{"formula": "silver cobalticyanide (Ag3Co(CN)6)", "sg": "P-31m", "xc": "DFT-r2SCAN", "distance to the next valence band [eV]": 0.00}
{"formula": "GaCdBO4", "sg": "I-4", "xc": "DFT-r2SCAN", "electron density of states mass [m_e]": 0.36, "effective density of conduction states at 300 K [per cm³]": 5.4e+18, "hole mass [m_e]": 2.7, "hole density of states mass [m_e]": 12, "effective density of valence states at 300 K [per cm³]": 1.1e+21, "distance to the next valence band [eV]": 0.19}
{"formula": "SnPd6Nb", "sg": "P4/mmm", "xc": "DFT-r2SCAN", "volume [Å³ per atom]": 15.7}
{"formula": "AlAu4Mg2Y", "sg": "R-3m", "xc": "DFT-r2SCAN", "remark": "metallic, and in good metals electrons carry most of the heat", "bulk over shear modulus": 2.67, "longitudinal sound speed [km/s]": 3.68, "transverse sound speed [km/s]": 1.84, "mean sound speed [km/s]": 2.06, "Debye temperature [K]": 231, "minimum lattice thermal conductivity [W/(m K)]": 0.58}
{"formula": "Mo2NiPd6", "sg": "Fmmm", "xc": "DFT-r2SCAN", "states at the Fermi level [per eV per atom]": 0.83}
{"formula": "YCsTe2", "sg": "R-3m", "xc": "r²SCAN+rVV10", "shear modulus [GPa]": 18.3, "Young's modulus [GPa]": 45.8, "Poisson ratio": 0.25, "density [g/cm³]": 5.09, "hydrostatic bulk modulus [GPa]": 31.0, "universal anisotropy index": 1.1}
{"formula": "Pu2YRb3Te6", "sg": "C2/m", "xc": "r²SCAN+rVV10", "formation energy [eV per atom]": -1.52}
{"formula": "Rb3P6N11", "sg": "P4132", "xc": "DFT-r2SCAN", "electron density of states mass [m_e]": 0.63, "effective density of conduction states at 300 K [per cm³]": 1.2e+19, "distance to the next conduction band [eV]": 0.46, "hole mass [m_e]": 2.1, "hole density of states mass [m_e]": 1.8, "effective density of valence states at 300 K [per cm³]": 6.1e+19}
{"formula": "SnAgSc", "sg": "P-62m", "xc": "DFT-r2SCAN", "permittivity at 633 nm (ε1)": 6.0, "permittivity at 633 nm (ε2)": 23}
{"formula": "Bi2LaRb3S6", "sg": "C2/m", "xc": "r²SCAN+rVV10", "electron mass (at 3° from a) [m_e]": 0.57, "electron mass (along b) [m_e]": 0.64, "electron mass (at 3° from the normal to the ab plane) [m_e]": 6.2}
{"formula": "Ag2CaSb2", "sg": "Cmcm", "xc": "DFT-r2SCAN", "mean Bader charge (Ca) [e]": 1.41, "mean Bader charge (Ag) [e]": -0.11, "mean Bader charge (Sb) [e]": -0.60}
{"formula": "Pd2GaAl2", "sg": "P-3m1", "xc": "DFT-r2SCAN", "reflectance (450 nm) [%]": 45, "reflectance (550 nm) [%]": 54, "reflectance (633 nm) [%]": 60, "reflectance (650 nm) [%]": 61}
{"formula": "BeCa2P2", "sg": "Cmc2_1", "xc": "DFT-HSE06", "computed least direct gap [eV]": 1.60, "computed band gap with spin-orbit coupling [eV]": 0.44}
{"formula": "GaAu5Mg", "sg": "P4/mmm", "xc": "DFT-r2SCAN", "absorption of a small sphere in water (400 to 700 nm) [μm²/μm³]": 22, "absorption of a small sphere in water (700 to 1350 nm) [μm²/μm³]": 2.0}
{"formula": "KMgPO4·6H2O", "sg": "Pmn21", "xc": "r²SCAN+rVV10", "mean Bader charge (K) [e]": 0.90, "mean Bader charge (Mg) [e]": 1.78, "mean Bader charge (H) [e]": 0.64, "mean Bader charge (P) [e]": 3.86, "mean Bader charge (O) [e]": -1.43}
{"formula": "Cs5AsP4S12", "sg": "P4_2/m", "xc": "r²SCAN + spin-orbit coupling", "valence spin splitting [meV]": 0.00, "valence spin splitting coefficient α [eV Å]": 0.00, "conduction spin splitting [meV]": 0.00, "conduction spin splitting coefficient α [eV Å]": 0.00}
{"formula": "CuCrO4", "sg": "C2/c", "xc": "DFT-r2SCAN", "nearest neighbours (Cr–O) [Å]": 1.64, "nearest neighbours (Cu–O) [Å]": 1.88}
{"formula": "Sc2YSiC", "sg": "P4/mmm", "xc": "DFT-r2SCAN", "computed band gap [eV]": 0.00}
{"formula": "Er3Si3O10F", "sg": "P2_1/c", "xc": "DFT-r2SCAN", "elastic constant (C11) [GPa]": 225, "elastic constant (C12) [GPa]": 89.4, "elastic constant (C13) [GPa]": 124, "elastic constant (C22) [GPa]": 221, "elastic constant (C23) [GPa]": 80.8, "elastic constant (C33) [GPa]": 224}
{"formula": "BaSnF6", "sg": "Cmme", "xc": "r²SCAN shifted to the HSE06 gap", "refractive index at 589 nm (along a)": 1.53, "refractive index at 589 nm (along b)": 1.54, "refractive index at 589 nm (along c)": 1.53}
{"formula": "Ag2AuIn", "sg": "I-4m2", "xc": "DFT-r2SCAN", "resistivity times mean free path along worst axis [×10⁻¹⁶ Ω m²]": 9.84}
{"formula": "ZnLi2Se2", "sg": "P3m1", "xc": "r²SCAN+rVV10", "formation energy [eV per atom]": -1.15}
{"formula": "Li6Sb2S7", "sg": "C2/m", "xc": "DFT-r2SCAN", "volume [Å³ per atom]": 19.4}
{"formula": "CaMgRu2Ge2", "sg": "P4mm", "xc": "DFT-r2SCAN", "nearest neighbours (Ru–Ge) [Å]": 2.43, "nearest neighbours (Mg–Ru) [Å]": 2.84, "nearest neighbours (Ca–Ru) [Å]": 3.00}
{"formula": "Ni4La2Sb3P", "sg": "P-4m2", "xc": "DFT-r2SCAN", "field gradient Vzz (La) [×10²¹ V/m²]": 1.04, "field gradient's asymmetry (La)": 0.55, "quadrupole coupling size (La) [MHz]": 5.18, "highest NQR line (La) [MHz]": 1.08, "field gradient Vzz (P) [×10²¹ V/m²]": -4.85, "field gradient's asymmetry (P)": 0.00}
{"formula": "SnNiCu2", "sg": "Pmmn", "xc": "DFT-r2SCAN", "nearest neighbours (Cu–Cu) [Å]": 2.55, "nearest neighbours (Ni–Sn) [Å]": 2.62}
{"formula": "NpPbLi2Cl8", "sg": "P-1", "xc": "r²SCAN+rVV10", "volume [Å³ per atom]": 26.9}
{"formula": "V2Sr3O3S4", "sg": "P6_3", "xc": "DFT-r2SCAN", "effective density of valence states at 300 K [per cm³]": 4.1e+20, "distance to the next valence band of its spin [eV]": 0.00, "distance to the valence top of the other spin [eV]": 0.78}
{"formula": "Ga2Ru", "sg": "Fddd", "xc": "DFT-r2SCAN", "electron effective mass [electron masses]": 1.90}
{"formula": "V2Ta2BaO11", "sg": "R-3m", "xc": "DFT-r2SCAN", "nearest neighbours (V–O) [Å]": 1.64, "nearest neighbours (Ta–O) [Å]": 1.90, "nearest neighbours (Ba–O) [Å]": 2.82}
{"formula": "ZnIrCoTa", "sg": "F-43m", "xc": "DFT-r2SCAN", "interband ε2 (3 eV)": 21, "interband ε2 (5 eV)": 11}
{"formula": "IrNiSr3O6", "sg": "R-3c", "xc": "DFT-HSE06", "computed band gap [eV]": 1.36}